With PBEsol on r²SCAN+rVV10 geometries, we obtain for a free-standing (201) film of 5 cation layers cut from antipolar orthorhombic (Pbca) Hf0.5Zr0.5O2 (indexed on a 10.0 × 5.2 × 5.1 Å cell, Hf and Zr in alternate planes, bare) (remark: not checked against measurements; it may have no barrier to the lower form; only metastable) a surface energy σ (mean of both faces) of 1.5 J/m², a total energy relative to the bulk m-phase (P21/c) of 747.8 meV per cation and a magnitude of the vacuum potential step across the slab of 0.28 eV.
Calculations on a free-standing (110) slab of monoclinic (P21/c) ZrO2 with 8 cation layers (double-sided H2O adsorption, 3 per side per 39 Å² cell) with one-shot HSE06 on r²SCAN+rVV10 orbitals and geometries (remark: the same calculation in r2SCAN+rVV10 missed its lab check) yield a surface energy σ (mean of both faces, relative to the crystal and free H2O at 0 K) of -0.2 J/m² and an average adsorption energy E_ads per H2O molecule, referenced to the clean slab (negative if favourable) of -1.261 eV.
Calculations on a (012) slab of orthorhombic Rh2Si (#62) (outer planes as cut: Rh/Rh/Si/Si at depths of 0.0/0.1/0.3/0.5 Å, axes: 5.5 × 3.9 × 7.4 Å) with r²SCAN+rVV10//rev-vdW-DF2 (remark: not checked against measurements) yield a surface energy σ of 2.6 J/m².
With r²SCAN on r²SCAN+rVV10 geometries, we obtain for a freestanding Al2O3 thin film with (001) surfaces and 6 cation layers derived from the bulk θ structure (C2/m) (indexed with a = 11.8 Å, b = 2.9 Å, c = 5.6 Å, (2×1) slab, each surface with 2 adsorbed HCl per 34 Å²) (remark: not checked against measurements) a surface energy σ (mean of both faces, relative to the crystal and free HCl at 0 K) of 0.0 J/m², an energy relative to bulk corundum (α phase, R-3c) and isolated HCl at 0 K of 60.2 meV per cation, an energy of the crystal that it was cut from relative to the bulk α (corundum, R-3c) phase of 54.6 meV per cation and an average adsorption energy E_ads per HCl molecule, referenced to the clean slab (negative if favourable) of -2.638 eV.
Calculations on a Pbcn HfO2 (101) slab in vacuum (8 cation layers) (hkl relative to a 4.9 Å × 5.7 Å × 5.2 Å cell, unpassivated) with PBEsol on r²SCAN+rVV10 geometries (remark: not checked against measurements) yield a surface energy σ (mean of both faces) of 1.6 J/m², a total energy relative to the bulk m-phase (P21/c) of 632.7 meV per cation, a bulk energy difference ΔE, parent phase minus monoclinic (P21/c) phase of 133.1 meV per cation and a magnitude of the vacuum potential step across the slab of 0.00 eV.
Calculations on the (110) surface of Al3Ta (I4/mmm) (outer planes as cut: AlTa/Al2/AlTa/Al2 at depths of 0.0/1.4/2.7/4.1 Å, axes: 3.8 × 3.8 × 8.6 Å) with r²SCAN+rVV10//rev-vdW-DF2 (remark: not checked against measurements) yield a surface energy σ (at mid-range chemical potentials) of 3.1 J/m².
With one-shot HSE06 on r²SCAN+rVV10 orbitals and geometries, we obtain for a free-standing (100) film of 5 cation layers cut from body-centred tetragonal (P42/mnm) AlN (hkl relative to a 5.3 Å × 5.3 Å × 3.1 Å cell, unpassivated) (remark: not checked against measurements) a surface energy σ (mean of both faces) of 1.7 J/m², an E − E_bulk(wurtzite, P63mc) of 406.7 meV per cation and an energy of the crystal that it was cut from relative to the bulk wurtzite (P63mc) phase of 66.6 meV per cation.
With r²SCAN+rVV10, we obtain for a free-standing (-201) film of 6 cation layers cut from β (C2/m) Ga2O3 (indexed on a 12.2 × 3.0 × 5.8 Å cell, bare) (remark: not checked against measurements) a surface energy σ (mean of both faces) of 1.3 J/m², an energy relative to the bulk β (C2/m) phase of 301.1 meV per cation and a magnitude of the vacuum potential step across the slab of 0.00 eV.